Within r²SCAN with HSE06 band edges, Ir on β-Ga2O3(100) (remark: this method failed its lab check) is found to have an n-type Schottky barrier of 0.61 eV and a p-type Schottky barrier of 3.57 eV. When Ir on Ga2O3 (β) is measured, the Schottky barrier for electrons is 1.29 eV (n-type, e-beam evaporated contact, ideality factor 1.45, I-V). Within r²SCAN+rVV10, Pmmn TaNi3(010) on P4/nmm NaMgAs(001) (remark: this method failed a lab check: work of separation) is found to have a W_sep of 1.81 J/m2. Within r²SCAN with HSE06 band edges, the Sc3RuC4/Cd2SeTe (110) metal-semiconductor junction (remark: this method failed its lab check) is found to have an n-type Schottky barrier of -0.35 eV and a p-type Schottky barrier of 1.44 eV. RhSn2 on ZnSe(001) was studied in r²SCAN with HSE06 band edges (remark: this method failed its lab check), where its n-type Schottky barrier equals 1.13 eV and its p-type Schottky barrier equals 1.16 eV. Within r²SCAN, V3Si on AlSb(001) is found to have an interfacial energy of 1.53 J/m2. Within a dielectric-dependent hybrid with spin–orbit coupling, K0.5Na0.5Ta0.5Sb0.5O3/LaAl0.5Y0.5O3 on K0.5Na0.5Ta0.5Sb0.5O3(001) is found to have a ΔE_v (first layer relative to the second layer) of -0.544 eV, a theoretical band gap of the first layer of 5.494 eV and a theoretical band gap of the second layer of 6.825 eV. Within r²SCAN+rVV10, Rh (001)/Zr-terminated CaZrO3 (010) (remark: this method failed a lab check: a work of adhesion's change between two substrates) is found to have a W_sep of 1.77 J/m2, a work of adhesion (capped at twice the metal surface energy) of 1.77 J/m2 and a Young contact angle θ_Y of 115 °. Within HSE06 with spin–orbit coupling, the Ga0.25Al0.75N/Ga0.625Al0.375N interface on AlN(0001) is found to have a ΔE_c (second layer relative to the first layer) of -0.513 eV, a theoretical band gap of the first layer of 5.042 eV and a theoretical band gap of the second layer of 4.133 eV. Within r²SCAN, the NbAl3/AlGaN2 (0001) metal-semiconductor junction is found to have an interfacial energy of 1.30 J/m2. Within r²SCAN with hybrid band edges, an a-Si0.8Ge0.2O2/GaN gate stack (remark: a learned potential made the glass; this method failed a lab check: barrier for electrons) is found to have a conduction band discontinuity (insulator minus the semiconductor) of 3.099 eV. Within r²SCAN+rVV10 with HSE06 band edges, rhombohedral CuRhO2 (10-14) contacted by tetragonal WSi2 (001) (remark: this method failed a lab check: a barrier's change between two metals on one substrate) is found to have an n-type Schottky barrier of 1.04 eV and a p-type Schottky barrier of 1.25 eV. the Y/CdS (0001) metal-semiconductor junction was studied in r²SCAN, where its interfacial energy equals -4.68 J/m2. the WP2/BP (110) metal-semiconductor junction was studied in r²SCAN with HSE06 band edges (remark: this method failed its lab check), where its n-type Schottky barrier equals 0.93 eV and its p-type Schottky barrier equals 1.01 eV. a film of crystalline HfTiN2 on a-ZrO2, with 2 interfacial O atoms per nm² was studied in r²SCAN with HSE06 band edges (remark: a learned potential made the glass; doubtful), where its p-type Schottky barrier equals 3.888 eV. Within r²SCAN+rVV10, 1T'-MoTe2 (001) on tetragonal AuI (001) (remark: this method failed a lab check: work of separation) is found to have a W_sep of 0.24 J/m2. Within r²SCAN, the Cd/AlP (001) metal-semiconductor junction is found to have an interfacial energy of 0.88 J/m2. Within r²SCAN+rVV10 with HSE06 band edges, chalcopyrite AgAlTe2 (110) contacted by cubic NiAl (110) (remark: this method failed a lab check: a barrier's change between two metals on one substrate) is found to have an n-type Schottky barrier of 0.85 eV and a p-type Schottky barrier of 1.11 eV. the In0.9375Ga0.0625As0.8125P0.1875/InP interface on InP(001) was studied in HSE06 with spin–orbit coupling, where its ΔE_c (second layer relative to the first layer) equals 0.382 eV, its ΔE_v (first layer relative to the second layer) equals 0.478 eV, its theoretical band gap of the first layer equals 0.523 eV and its theoretical band gap of the second layer equals 1.384 eV. Within r²SCAN, the Ti/F-terminated diamond (110) metal-semiconductor junction is found to have an interfacial energy of -3.74 J/m2. monoclinic MgWO4 (110) on tetragonal CuBSe2 (110) was studied in r²SCAN+rVV10, where its W_sep equals 0.64 J/m2, its shortest interatomic distance across the interface equals 1.43 Å and its interface dipole potential equals -0.31 eV. Within r²SCAN+rVV10, monoclinic HgCdO2 (100) on stannite Cu2CdSnTe4 (101) is found to have a W_sep of 0.72 J/m2, a shortest interatomic distance across the interface of 2.03 Å and an interface dipole potential of -0.19 eV. Within r²SCAN+rVV10, Pnma SrZrO3(001) on Pm-3m NiAl(110) (remark: it rests on a soft mode; this method missed its lab check) is found to have a zero-frequency relative permittivity of the film in the normal direction of 31.6. Within r²SCAN with HSE06 band edges, a film of largely disordered AlPb on a-HfSiO4 (remark: a learned potential made the glass; doubtful) is found to have a p-type Schottky barrier of 4.875 eV. Nb6C5 on diamond(001) was studied in r²SCAN, where its interfacial energy equals 4.74 J/m2. hexagonal MoN (10-10) on half-Heusler NbFeSb (100) was studied in r²SCAN+rVV10, where its shortest interatomic distance across the interface equals 1.95 Å and its interface dipole potential equals 0.21 eV. the VS2–monolayer MoSSe (S side down) interface was studied in r²SCAN+rVV10 with HSE06 band edges (remark: this method failed a lab check: a barrier's change between two contacts, against spectra), where its n-type Schottky barrier equals 1.108 eV and its p-type Schottky barrier equals 0.839 eV. Within r²SCAN+rVV10, monoclinic HfSe3 (001) on monoclinic YNbO4 (010) is found to have a W_sep of 0.35 J/m2, a shortest interatomic distance across the interface of 3.15 Å and an interface dipole potential of -0.28 eV. Within r²SCAN with HSE06 band edges, the TiIr3/diamond (001) metal-semiconductor junction (remark: this method failed its lab check) is found to have an n-type Schottky barrier of 4.47 eV and a p-type Schottky barrier of 0.82 eV. Within r²SCAN, amorphous SnTiO4 on 4H-SiC (remark: a learned potential made the glass) is found to have a gate dielectric density of 4.488 g/cm³ and an optical permittivity of the dielectric of 4.007. the Y/ZnS (001) metal-semiconductor junction was studied in r²SCAN, where its interfacial energy equals -2.96 J/m2. P6/mmm Li3N(10-10) on F-43m TiPtGe(100) was studied in r²SCAN+rVV10 with HSE06 band edges, where its ΔE_v (film relative to the substrate) equals -1.29 eV and its ΔE_c (film relative to the substrate) equals -0.78 eV. Within r²SCAN+rVV10, Pca21 ZrO2(110) on Fm-3m GeTe(110) is found to have a W_sep of 0.77 J/m2, a shortest interatomic distance across the interface of 1.89 Å and an interface dipole potential of -1.61 eV.